Relaxed structures from a DFT study of Zn on Hf's site in free-standing monolayer 1T-HfS2

They can include metastable forms and reference structures, such as a clean host or a free molecule. Learned potentials proposed many of the starting structures, and made any amorphous part.

A slab (Hf35S72Zn, charge -2), relaxed in HSE06:
108
Lattice="21.8967 0 0 -10.9484 18.9631 0 0 0 19" pbc="T T F"
S 1.856 1.073 8.049
S 7.3 4.215 8.043
S 10.949 4.21 8.043
S 14.598 4.214 8.046
S 9.121 7.375 8.041
S 12.776 7.376 8.043
S 10.949 10.533 8.04
S 10.949 16.821 8.047
S 5.482 1.045 8.059
S 9.126 1.044 8.06
S 12.771 1.044 8.061
S 16.416 1.046 8.063
S 20.04 1.073 8.053
S 0 4.226 8.069
S 3.644 4.224 8.062
S 18.252 4.224 8.066
S -1.815 7.38 8.083
S 1.814 7.38 8.08
S 5.467 7.381 8.059
S 16.43 7.381 8.063
S -3.64 10.54 8.079
S -0.001 10.537 8.09
S 3.64 10.54 8.076
S 7.289 10.537 8.056
S 14.608 10.537 8.06
S -5.463 13.701 8.079
S -1.822 13.694 8.089
S 1.822 13.694 8.088
S 5.463 13.702 8.075
S 9.113 13.695 8.055
S 12.785 13.695 8.058
S -7.287 16.85 8.064
S -3.649 16.844 8.079
S 0 16.846 8.078
S 3.648 16.845 8.078
S 7.288 16.852 8.065
Hf 3.55 0 9.501
Hf 7.262 0 9.498
Hf 10.948 0 9.499
Hf 14.635 0 9.5
Hf 18.347 0.001 9.505
Hf -1.774 3.072 9.509
Hf 1.773 3.073 9.505
Hf 5.443 3.143 9.466
Hf 16.453 3.144 9.471
Hf 9.114 3.153 9.475
Hf 12.783 3.153 9.477
Hf -3.631 6.288 9.504
Hf 0 6.285 9.536
Hf 3.631 6.289 9.5
Hf 7.287 6.316 9.474
Hf 10.948 6.321 9.469
Hf 14.609 6.317 9.477
Hf -5.474 9.482 9.5
Hf -1.827 9.469 9.524
Hf 1.826 9.469 9.522
Hf 5.474 9.481 9.496
Hf 9.122 9.494 9.472
Hf 12.775 9.495 9.474
Hf -3.661 12.646 9.522
Hf 0 12.642 9.526
Hf 3.661 12.646 9.519
Hf -7.317 12.675 9.498
Hf 7.318 12.674 9.492
Hf 10.948 12.678 9.461
Hf -5.504 15.82 9.532
Hf -1.834 15.81 9.522
Hf 1.834 15.81 9.521
Hf 5.504 15.82 9.53
Hf -9.175 15.89 9.501
Hf 9.172 15.891 9.501
Zn -10.946 18.961 9.496
S 3.663 2.113 10.937
S 7.3 2.118 10.918
S 10.948 2.117 10.919
S 14.595 2.118 10.921
S 18.234 2.113 10.942
S -1.835 5.272 10.944
S 1.837 5.272 10.942
S 5.485 5.263 10.919
S 9.126 5.269 10.907
S 12.77 5.27 10.908
S 16.411 5.263 10.923
S -3.659 8.427 10.94
S 3.66 8.426 10.937
S 7.308 8.424 10.917
S 10.948 8.426 10.906
S 14.588 8.424 10.92
S -5.481 11.582 10.937
S 5.482 11.582 10.933
S 9.133 11.583 10.914
S 12.762 11.583 10.916
S -7.302 14.738 10.939
S 7.302 14.737 10.935
S 10.948 14.734 10.934
S -5.466 17.918 10.939
S -1.822 17.919 10.937
S 1.822 17.918 10.937
S 5.465 17.916 10.94
S 0.001 2.144 10.96
S 0.001 8.431 10.956
S -1.827 11.588 10.954
S 1.828 11.588 10.952
S -3.647 14.748 10.954
S 3.648 14.747 10.952
S 0 14.752 10.953
S -9.091 17.891 10.955
S 9.091 17.889 10.957

A slab (Hf35S72Zn, charge +2), relaxed in HSE06:
108
Lattice="21.8967 0 0 -10.9484 18.9631 0 0 0 19" pbc="T T F"
S 2.042 1.204 7.773
S 10.933 16.602 7.763
S -7.259 16.837 7.905
S 5.565 1.111 8.003
S 12.774 13.59 8
S -5.456 13.653 7.993
S -1.801 13.68 8.031
S -3.605 16.863 7.988
S 9.169 1.096 8.082
S 3.687 4.276 8.065
S 7.316 4.25 8.135
S 1.829 7.345 8.143
S -3.652 10.494 8.08
S 0.012 10.507 8.091
S 3.669 10.52 8.135
S 10.93 10.503 8.133
S 14.589 10.475 8.091
S 9.093 13.634 8.05
S 1.852 13.694 8.08
S 5.501 13.703 8.124
S 0.031 16.88 8.064
S 3.676 16.909 8.139
S 12.79 1.103 8.154
S 10.964 4.237 8.182
S -1.854 7.325 8.163
S 16.396 7.337 8.171
S 5.469 7.373 8.18
S 9.118 7.379 8.185
S 12.766 7.354 8.187
S 7.299 10.538 8.174
S 16.483 1.081 8.34
S -0.204 4.103 8.284
S 14.619 4.207 8.261
S 7.293 17.09 8.261
S 18.263 4.154 8.355
Zn -10.195 18.532 8.628
Hf 1.932 3.167 9.345
Hf 9.173 15.711 9.326
Hf -9.086 15.778 9.346
Hf -7.288 12.647 9.448
Hf -5.449 15.789 9.374
Hf -7.257 18.946 9.351
Hf -3.647 18.953 9.443
Hf 10.902 -0.002 9.535
Hf 5.524 3.139 9.524
Hf -1.826 9.497 9.524
Hf -3.64 12.642 9.458
Hf -0.006 12.646 9.489
Hf 3.636 12.633 9.539
Hf 10.993 12.614 9.516
Hf 5.457 15.75 9.524
Hf -1.819 15.796 9.451
Hf 1.811 15.798 9.504
Hf 14.473 0.02 9.598
Hf 9.125 3.166 9.573
Hf 3.673 6.33 9.634
Hf 7.3 6.324 9.617
Hf 10.924 6.337 9.633
Hf 0.038 6.362 9.551
Hf 18.17 6.419 9.621
Hf -5.494 9.524 9.551
Hf 1.827 9.498 9.551
Hf 5.483 9.478 9.605
Hf 9.123 9.483 9.614
Hf 12.77 9.481 9.578
Hf 7.304 12.62 9.619
Hf 12.731 3.189 9.656
Hf 14.554 6.345 9.664
S 20.883 0.597 9.823
Hf 16.342 3.208 9.791
Hf -1.933 3.438 9.979
Hf 7 18.917 9.959
S -9.088 17.89 10.676
S -7.285 14.76 10.821
S 10.958 14.819 10.84
S -5.472 17.894 10.821
S 3.601 2.063 10.851
S 1.808 5.162 10.943
S -5.461 11.622 10.927
S -1.826 11.606 10.927
S -0.011 14.748 10.918
S -3.661 14.76 10.862
S 7.381 14.824 10.922
S -1.842 17.885 10.917
S 7.28 2.065 10.956
S 10.909 2.079 11.02
S 5.465 5.222 11.013
S 9.108 5.252 11.043
S -0.004 8.426 10.983
S 3.627 8.433 11.021
S 7.292 8.436 11.046
S -3.645 8.48 11.014
S 10.953 8.452 11.043
S 14.6 8.478 11.031
S 1.812 11.602 10.963
S 5.462 11.614 11.012
S 9.157 11.626 11.004
S 12.797 11.632 10.956
S 3.652 14.759 10.963
S 1.785 17.881 10.994
S 9.209 18.054 11.039
S -0.074 1.961 11.059
S 14.522 2.082 11.116
S 12.746 5.282 11.086
S 16.402 5.341 11.127
S 18.197 2.129 11.237
S -1.826 5.441 11.214
S 5.32 17.822 11.19

A slab (Hf35S72Zn, charge +1, net moment 1 μB), relaxed in HSE06:
108
Lattice="21.8967 0 0 -10.9484 18.9631 0 0 0 19" pbc="T T F"
S 2.036 1.239 7.844
S 10.959 16.608 7.755
S -7.258 16.855 7.936
S 5.548 1.102 8.012
S 9.101 13.646 8.023
S 12.785 13.61 8.005
S -5.455 13.662 8.012
S -1.811 13.679 8.041
S -3.616 16.864 8.005
S 9.158 1.085 8.067
S 12.781 1.091 8.12
S 7.32 4.245 8.104
S 10.97 4.232 8.143
S 3.656 4.264 8.11
S 1.815 7.342 8.137
S 5.478 7.382 8.141
S 9.131 7.382 8.139
S -3.644 10.494 8.09
S 0.004 10.504 8.095
S 3.659 10.518 8.109
S 7.303 10.54 8.131
S 10.946 10.515 8.105
S 14.607 10.484 8.091
S 1.836 13.687 8.067
S 5.486 13.689 8.085
S 0.014 16.873 8.058
S 3.649 16.894 8.1
S 7.259 17.011 8.137
S 16.442 1.099 8.232
S 14.631 4.21 8.219
S -1.837 7.319 8.171
S 16.432 7.329 8.172
S 12.785 7.36 8.154
S -0.181 4.101 8.291
S 18.336 4.126 8.373
Zn -10.279 18.596 8.669
Hf 9.158 15.753 9.3
Hf 3.666 0.004 9.393
S 20.557 0.561 9.448
Hf -9.104 15.811 9.356
Hf -5.462 15.801 9.4
Hf 7.292 0.002 9.456
Hf 10.904 0.002 9.52
Hf 1.854 3.147 9.499
Hf 5.498 3.154 9.505
Hf 9.123 3.169 9.541
Hf -1.824 9.481 9.542
Hf 1.833 9.487 9.544
Hf -3.645 12.639 9.476
Hf -0.008 12.637 9.491
Hf 3.638 12.63 9.517
Hf 10.986 12.635 9.494
Hf -7.29 12.652 9.459
Hf -1.827 15.798 9.461
Hf 1.807 15.792 9.488
Hf 5.451 15.754 9.486
Hf 14.484 0.013 9.564
Hf 12.751 3.184 9.61
Hf 0.036 6.341 9.579
Hf 3.672 6.312 9.595
Hf 7.305 6.327 9.569
Hf 10.937 6.335 9.585
Hf 14.578 6.335 9.627
Hf 18.216 6.354 9.627
Hf -5.478 9.501 9.554
Hf 5.483 9.475 9.568
Hf 9.129 9.489 9.567
Hf 12.779 9.484 9.553
Hf 7.306 12.631 9.567
Hf 16.392 3.198 9.733
Hf 7.026 18.917 9.77
Hf -1.825 3.31 10.054
S -9.143 17.92 10.688
S -7.299 14.767 10.834
S 10.935 14.828 10.828
S -5.471 17.9 10.845
S 3.668 2.06 10.902
S 7.295 2.084 10.94
S -5.465 11.613 10.933
S -1.824 11.604 10.937
S 12.785 11.629 10.943
S -0.01 14.748 10.916
S -3.661 14.76 10.879
S 3.647 14.752 10.936
S 7.369 14.822 10.883
S -1.837 17.893 10.917
S 9.186 18.093 10.897
S 10.921 2.088 10.987
S 1.841 5.246 10.993
S 5.489 5.243 10.989
S 9.12 5.261 11
S 12.753 5.277 11.043
S 0.007 8.434 10.991
S 3.648 8.444 10.995
S 7.305 8.439 11.003
S 10.954 8.449 11.003
S -3.641 8.459 11.014
S 14.598 8.465 11.012
S 1.818 11.6 10.952
S 5.472 11.616 10.976
S 9.151 11.626 10.967
S 1.791 17.883 10.969
S 14.535 2.076 11.061
S 16.404 5.315 11.102
S 5.359 17.823 11.091
S 18.161 2.079 11.197
S 0.139 2.287 11.245
S -1.806 5.411 11.222

A slab (Hf35S72Zn, charge +1, net moment 1 μB), relaxed in HSE06:
108
Lattice="21.8967 0 0 -10.9484 18.9631 0 0 0 19" pbc="T T F"
S 2.041 1.231 7.839
S 10.962 16.595 7.759
S -7.255 16.846 7.944
S 5.554 1.096 8.016
S 9.105 13.636 8.038
S 12.787 13.6 8.023
S -5.455 13.654 8.029
S -3.614 16.857 8.016
S 9.161 1.08 8.076
S 12.781 1.086 8.125
S 7.325 4.243 8.114
S 3.664 4.261 8.11
S 1.82 7.339 8.141
S -3.645 10.491 8.104
S 0.007 10.5 8.104
S 3.664 10.513 8.121
S 7.308 10.534 8.149
S 10.948 10.509 8.127
S 14.607 10.48 8.111
S -1.81 13.673 8.055
S 1.839 13.68 8.078
S 5.49 13.68 8.096
S 0.015 16.867 8.066
S 3.651 16.886 8.104
S 7.261 16.999 8.136
S 16.442 1.091 8.226
S 10.972 4.23 8.154
S 14.629 4.208 8.221
S -1.836 7.318 8.172
S 16.431 7.329 8.18
S 5.484 7.379 8.153
S 9.135 7.379 8.158
S 12.784 7.358 8.17
S -0.176 4.098 8.279
S 18.336 4.125 8.363
Zn -10.276 18.588 8.661
Hf 9.161 15.746 9.307
Hf 3.669 0 9.396
S 20.559 0.555 9.435
Hf -9.103 15.806 9.367
Hf -5.461 15.796 9.413
Hf 1.858 3.143 9.489
Hf 5.502 3.148 9.509
Hf -7.288 12.647 9.481
Hf -3.643 12.634 9.492
Hf -0.006 12.632 9.502
Hf 3.641 12.624 9.53
Hf 10.989 12.629 9.514
Hf 5.453 15.748 9.492
Hf -1.825 15.792 9.472
Hf 1.809 15.786 9.496
Hf -3.654 18.96 9.464
Hf -0.042 18.959 9.527
Hf 14.487 0.007 9.565
Hf 9.126 3.163 9.551
Hf 12.755 3.178 9.616
Hf 0.038 6.335 9.576
Hf 3.675 6.307 9.599
Hf 7.308 6.321 9.584
Hf 10.94 6.329 9.602
Hf 14.581 6.33 9.635
Hf 18.219 6.348 9.627
Hf -5.475 9.496 9.569
Hf -1.822 9.475 9.55
Hf 1.835 9.481 9.553
Hf 5.486 9.47 9.584
Hf 9.132 9.484 9.589
Hf 12.781 9.479 9.574
Hf 7.308 12.625 9.583
Hf 16.396 3.192 9.725
Hf 7.029 18.911 9.762
Hf -1.822 3.302 10.039
S -9.146 17.921 10.688
S -7.299 14.766 10.849
S 10.935 14.827 10.841
S 3.667 2.056 10.9
S 7.297 2.078 10.947
S -1.82 11.596 10.949
S -0.006 14.743 10.926
S 3.65 14.749 10.945
S -3.659 14.756 10.892
S 7.37 14.821 10.892
S -5.471 17.898 10.853
S -1.833 17.889 10.926
S 9.19 18.095 10.892
S 10.926 2.081 10.995
S 1.84 5.237 10.99
S 5.488 5.235 10.997
S 9.122 5.253 11.014
S -3.636 8.448 11.022
S 0.008 8.423 10.995
S 3.648 8.436 11.005
S 7.305 8.432 11.02
S 10.957 8.441 11.023
S 14.603 8.455 11.027
S -5.461 11.607 10.951
S 1.82 11.593 10.964
S 5.472 11.612 10.991
S 9.152 11.622 10.987
S 12.787 11.624 10.965
S 1.797 17.879 10.974
S 14.544 2.07 11.061
S 12.759 5.268 11.053
S 16.41 5.304 11.102
S 5.366 17.821 11.091
S 18.167 2.074 11.187
S 0.144 2.295 11.241
S -1.803 5.398 11.216

A slab (Hf35S72Zn, net moment 2 μB), relaxed in HSE06:
108
Lattice="21.8967 0 0 -10.9484 18.9631 0 0 0 19" pbc="T T F"
S 0.003 4.264 7.992
S 10.952 16.648 7.996
S 5.448 1.039 8.121
S 9.119 1.048 8.117
S 12.775 1.049 8.115
S 16.441 1.041 8.11
S 20.134 1.048 8.134
S 7.305 4.22 8.109
S 10.947 4.216 8.115
S 14.588 4.222 8.105
S 3.691 4.255 8.059
S 18.202 4.258 8.051
S -1.846 7.403 8.088
S 1.846 7.402 8.089
S 5.481 7.388 8.124
S 9.124 7.375 8.13
S 12.771 7.375 8.129
S 16.415 7.389 8.122
S -3.659 10.546 8.131
S 3.659 10.546 8.131
S 7.297 10.526 8.139
S 10.948 10.517 8.135
S 14.599 10.526 8.14
S 0 10.551 8.12
S -5.477 13.697 8.139
S -1.829 13.7 8.136
S 1.829 13.7 8.135
S 5.477 13.696 8.137
S 9.114 13.658 8.13
S 12.784 13.658 8.133
S -3.659 16.848 8.129
S 3.658 16.848 8.126
S -7.303 16.861 8.128
S -0.001 16.851 8.128
S 7.303 16.857 8.119
S 1.749 1.042 8.158
Zn 10.945 18.624 9.298
Hf 1.84 3.161 9.394
Hf 20.054 3.158 9.379
Hf 5.468 3.141 9.526
Hf 16.426 3.143 9.518
Hf 9.119 3.153 9.542
Hf 12.776 3.153 9.54
Hf -3.649 6.322 9.54
Hf -0.001 6.324 9.474
Hf 3.649 6.323 9.542
Hf -1.825 9.488 9.549
Hf 1.825 9.488 9.549
Hf -3.684 18.961 9.544
Hf 3.683 18.961 9.54
Hf 18.34 -0.002 9.571
Hf 7.295 6.316 9.556
Hf 10.948 6.318 9.559
Hf 14.601 6.317 9.554
Hf 5.48 9.489 9.572
Hf 9.124 9.482 9.572
Hf 12.773 9.482 9.572
Hf 16.416 9.488 9.572
Hf -3.659 12.649 9.574
Hf 3.66 12.649 9.573
Hf 10.948 12.649 9.555
Hf 0 12.652 9.564
Hf 7.316 12.656 9.572
Hf 14.581 12.656 9.574
Hf -5.502 15.811 9.576
Hf -1.834 15.811 9.57
Hf 1.834 15.811 9.568
Hf 5.502 15.813 9.571
Hf 9.157 15.844 9.556
Hf 12.74 15.842 9.564
Hf -7.392 18.956 9.592
Hf -0.001 18.961 9.55
S 3.618 2.153 10.943
S 18.278 2.152 10.931
S -1.795 5.247 10.92
S 1.793 5.252 10.926
S 7.288 2.11 10.975
S 10.949 2.107 10.979
S 14.609 2.111 10.971
S -0.004 2.359 10.99
S 5.463 5.26 10.972
S 9.121 5.256 10.987
S 12.776 5.256 10.985
S 16.433 5.258 10.969
S -3.637 8.416 10.986
S 0 8.413 10.957
S 3.637 8.418 10.988
S 7.296 8.415 11.003
S 10.948 8.412 11.003
S 14.6 8.414 11.002
S -5.469 11.579 11.008
S -1.822 11.586 10.995
S 1.823 11.586 10.994
S 5.469 11.581 11.007
S 9.127 11.575 11.007
S 12.769 11.574 11.008
S -7.3 14.734 11
S 7.302 14.739 10.995
S 10.945 14.729 11.003
S -3.653 14.754 11.003
S 0.001 14.754 10.999
S 3.654 14.755 11.001
S -9.159 17.881 10.974
S -5.486 17.921 10.995
S -1.832 17.92 10.986
S 1.832 17.92 10.984
S 5.491 17.924 10.986
S 9.165 17.892 10.957

A slab (Hf35S72Zn), relaxed in HSE06:
108
Lattice="21.8967 0 0 -10.9484 18.9631 0 0 0 19" pbc="T T F"
S 10.998 16.634 7.66
S 2.054 1.307 7.93
S 9.101 13.643 7.909
S 12.799 13.621 7.936
S -7.24 16.887 7.921
S 5.545 1.108 8.042
S 10.95 10.511 8.029
S 14.619 10.484 8.037
S -5.445 13.672 7.983
S -1.814 13.68 8.028
S 1.817 13.678 8.036
S 5.457 13.668 8.009
S -3.618 16.877 8.01
S -0.006 16.872 8.044
S 3.608 16.885 8.043
S 7.188 16.946 7.984
S 9.143 1.081 8.071
S 12.756 1.083 8.085
S 16.384 1.107 8.117
S 7.314 4.234 8.107
S 10.962 4.221 8.115
S 1.8 7.329 8.146
S 16.456 7.319 8.13
S 5.484 7.377 8.112
S 9.132 7.371 8.094
S 12.788 7.353 8.096
S -3.63 10.49 8.063
S 0.002 10.495 8.083
S 3.645 10.506 8.073
S 7.3 10.531 8.06
S 3.628 4.232 8.183
S 14.626 4.202 8.162
S -1.801 7.306 8.165
S -0.106 4.091 8.347
S 18.382 4.096 8.339
Zn -10.306 18.645 8.631
S 20.346 0.615 8.92
Hf 9.145 15.788 9.149
Hf -9.11 15.831 9.295
Hf 3.645 0.022 9.418
Hf -7.291 12.65 9.405
Hf 10.98 12.653 9.397
Hf -5.469 15.809 9.391
Hf 5.441 15.75 9.404
Hf 7.279 0.01 9.486
Hf 10.896 0.001 9.511
Hf 14.474 0.006 9.519
Hf 5.473 3.17 9.531
Hf 9.119 3.169 9.539
Hf 7.306 6.328 9.546
Hf 10.946 6.332 9.538
Hf -5.464 9.475 9.508
Hf -1.824 9.459 9.535
Hf 1.834 9.467 9.534
Hf 5.479 9.471 9.523
Hf 9.132 9.496 9.495
Hf 12.785 9.485 9.484
Hf -3.65 12.631 9.455
Hf -0.013 12.622 9.476
Hf 3.634 12.621 9.475
Hf 7.303 12.64 9.466
Hf -1.835 15.794 9.457
Hf 1.798 15.782 9.458
Hf 12.765 3.18 9.571
Hf 0.028 6.308 9.641
Hf 3.663 6.296 9.57
Hf 14.6 6.324 9.559
Hf 18.261 6.29 9.592
Hf 7.007 18.917 9.595
Hf 16.436 3.186 9.652
Hf 1.792 3.122 9.755
Hf -1.715 3.17 10.076
S 9.255 18.206 10.535
S 10.894 14.847 10.721
S -9.172 17.901 10.664
S -7.323 14.761 10.789
S 7.385 14.837 10.772
S 10.958 8.461 10.94
S -5.481 11.604 10.889
S -1.832 11.6 10.921
S 1.823 11.602 10.928
S 5.493 11.632 10.913
S 9.151 11.643 10.878
S 12.767 11.635 10.868
S -3.67 14.748 10.867
S -0.011 14.74 10.9
S 3.648 14.742 10.885
S -5.471 17.882 10.86
S -1.829 17.884 10.922
S 1.796 17.875 10.941
S 3.731 2.028 10.989
S 7.316 2.09 10.956
S 10.937 2.09 10.97
S 14.55 2.067 11.001
S 5.51 5.271 10.993
S 9.136 5.277 10.977
S 12.767 5.281 10.992
S 16.404 5.289 11.043
S -3.653 8.444 10.977
S 0.006 8.455 11.001
S 3.671 8.468 10.973
S 7.32 8.459 10.956
S 14.593 8.457 10.952
S 5.377 17.807 10.988
S 18.139 2.011 11.121
S 1.883 5.334 11.062
S -1.829 5.384 11.19
S 0.14 2.309 11.34

A slab (Hf35S72Zn, charge -1, net moment 1 μB), relaxed in HSE06:
108
Lattice="21.8967 0 0 -10.9484 18.9631 0 0 0 19" pbc="T T F"
S 11 16.643 7.669
S 2.05 1.299 7.93
S 12.803 13.627 7.932
S 9.105 13.652 7.895
S -7.241 16.886 7.925
S 5.542 1.104 8.027
S 9.142 1.076 8.038
S 12.76 1.078 8.042
S 3.643 10.509 8.049
S 7.297 10.537 8.031
S 10.954 10.518 8.006
S 14.623 10.49 8.025
S -5.445 13.674 7.98
S -1.815 13.681 8.011
S 1.816 13.68 8.01
S 5.456 13.677 7.978
S -3.622 16.874 8
S -0.008 16.866 8.023
S 3.604 16.876 8.023
S 7.19 16.937 7.967
S 16.383 1.106 8.079
S 7.309 4.233 8.076
S 10.96 4.219 8.076
S 14.632 4.202 8.13
S -1.801 7.307 8.148
S 1.797 7.333 8.124
S 16.461 7.321 8.105
S 5.482 7.38 8.08
S 9.132 7.375 8.053
S 12.793 7.356 8.06
S -3.628 10.493 8.052
S 0 10.497 8.066
S 3.624 4.231 8.164
S -0.101 4.093 8.335
S 18.387 4.094 8.322
Zn -10.31 18.648 8.661
S 20.343 0.623 8.921
Hf 9.138 15.796 9.156
Hf -9.112 15.826 9.301
Hf 3.651 0.023 9.418
Hf -7.291 12.646 9.405
Hf -3.643 12.631 9.448
Hf 7.299 12.649 9.442
Hf 10.971 12.654 9.387
Hf -5.465 15.809 9.391
Hf -1.827 15.797 9.445
Hf 1.804 15.791 9.442
Hf 5.437 15.757 9.396
Hf 7.293 0.012 9.467
Hf 10.909 0.004 9.483
Hf 14.477 0.004 9.495
Hf 5.479 3.175 9.508
Hf 9.127 3.172 9.503
Hf 12.769 3.172 9.533
Hf 3.667 6.306 9.544
Hf 7.314 6.335 9.51
Hf 10.952 6.329 9.501
Hf 14.598 6.319 9.534
Hf -5.463 9.469 9.496
Hf -1.822 9.462 9.522
Hf 1.835 9.478 9.512
Hf 5.481 9.484 9.491
Hf 9.132 9.499 9.464
Hf 12.783 9.481 9.464
Hf -0.003 12.63 9.461
Hf 3.638 12.632 9.452
Hf 16.431 3.179 9.627
Hf 0.026 6.314 9.626
Hf 18.256 6.287 9.578
Hf 6.993 18.916 9.568
Hf 1.794 3.129 9.744
Hf -1.721 3.17 10.059
S 9.239 18.197 10.528
S 10.897 14.843 10.722
S -9.16 17.901 10.677
S -7.319 14.76 10.791
S 7.38 14.838 10.764
S 7.322 2.097 10.931
S 10.938 2.098 10.937
S 9.14 5.28 10.946
S 3.674 8.472 10.947
S 7.323 8.462 10.924
S 10.956 8.46 10.909
S 14.591 8.455 10.931
S -5.477 11.602 10.884
S -1.828 11.6 10.913
S 1.828 11.606 10.917
S 5.495 11.632 10.896
S 9.147 11.641 10.862
S 12.765 11.628 10.858
S -3.665 14.749 10.86
S -0.011 14.744 10.886
S 3.645 14.745 10.871
S -5.461 17.887 10.856
S -1.822 17.892 10.907
S 1.796 17.881 10.93
S 3.737 2.038 10.978
S 14.544 2.078 10.973
S 1.888 5.342 11.047
S 5.515 5.278 10.967
S 12.765 5.28 10.966
S 16.4 5.286 11.028
S -3.654 8.444 10.964
S 0.01 8.46 10.985
S 5.375 17.816 10.983
S 18.133 2.014 11.102
S -1.83 5.386 11.179
S 0.14 2.315 11.331

A slab (Hf35S72Zn, charge -2), relaxed in HSE06:
108
Lattice="21.8967 0 0 -10.9484 18.9631 0 0 0 19" pbc="T T F"
S 1.853 1.072 8.05
S 20.042 1.072 8.049
S 7.3 4.213 8.044
S 10.948 4.209 8.044
S 14.596 4.213 8.044
S 9.12 7.373 8.043
S 12.776 7.373 8.043
S 10.948 10.53 8.042
S 10.948 16.817 8.045
S 5.481 1.044 8.06
S 9.125 1.043 8.061
S 12.771 1.043 8.061
S 16.415 1.044 8.06
S 0 4.226 8.068
S 3.645 4.223 8.063
S 18.251 4.223 8.063
S -1.815 7.378 8.083
S 1.814 7.378 8.083
S 5.466 7.378 8.062
S 16.43 7.379 8.062
S -3.64 10.537 8.079
S 0 10.535 8.092
S 3.639 10.537 8.079
S 7.289 10.534 8.059
S 14.607 10.534 8.059
S -5.464 13.699 8.078
S -1.822 13.692 8.09
S 1.822 13.692 8.09
S 5.463 13.699 8.078
S 9.112 13.691 8.057
S 12.784 13.691 8.057
S -7.288 16.849 8.062
S -3.649 16.844 8.079
S 0 16.844 8.078
S 3.648 16.844 8.079
S 7.287 16.849 8.062
Zn 0 -0.001 9.507
Hf 3.548 -0.001 9.498
Hf 10.948 -0.002 9.499
Hf 18.348 0 9.498
Hf -1.774 3.071 9.504
Hf 1.773 3.071 9.504
Hf 5.443 3.142 9.468
Hf 16.453 3.142 9.468
Hf 9.114 3.151 9.476
Hf 12.782 3.151 9.476
Hf -3.631 6.286 9.502
Hf 0 6.284 9.537
Hf 3.63 6.286 9.502
Hf 7.287 6.315 9.476
Hf 10.948 6.319 9.471
Hf 14.609 6.315 9.476
Hf -5.475 9.479 9.499
Hf -1.827 9.467 9.525
Hf 1.826 9.467 9.525
Hf 5.474 9.479 9.499
Hf 9.122 9.492 9.474
Hf 12.774 9.492 9.474
Hf -3.662 12.645 9.522
Hf 0 12.64 9.527
Hf 3.661 12.645 9.522
Hf -7.318 12.672 9.497
Hf 7.317 12.672 9.497
Hf 10.948 12.675 9.463
Hf -5.505 15.818 9.531
Hf -1.835 15.808 9.521
Hf 1.834 15.808 9.521
Hf 5.505 15.819 9.53
Hf -9.175 15.888 9.497
Hf 9.174 15.888 9.497
Hf -3.687 18.961 9.5
Hf 3.687 18.961 9.5
S 3.663 2.111 10.937
S 7.3 2.116 10.919
S 10.948 2.115 10.919
S 14.596 2.116 10.919
S 18.233 2.111 10.937
S -1.837 5.269 10.943
S 1.836 5.269 10.943
S 5.485 5.261 10.921
S 9.126 5.267 10.908
S 12.77 5.267 10.908
S 16.411 5.261 10.92
S -3.66 8.424 10.94
S 3.659 8.424 10.94
S 7.308 8.421 10.919
S 10.948 8.424 10.907
S 14.588 8.421 10.919
S -5.482 11.58 10.936
S 5.481 11.58 10.936
S 9.133 11.58 10.916
S 12.763 11.58 10.916
S -7.303 14.736 10.936
S 7.302 14.736 10.936
S 10.948 14.732 10.933
S -5.468 17.916 10.938
S -1.823 17.917 10.937
S 1.822 17.917 10.937
S 5.467 17.916 10.938
S 0 2.144 10.958
S 0 8.429 10.958
S -1.828 11.586 10.955
S 1.827 11.586 10.955
S -3.649 14.747 10.953
S 3.648 14.747 10.953
S 0 14.75 10.954
S -9.093 17.889 10.951
S 9.092 17.889 10.951
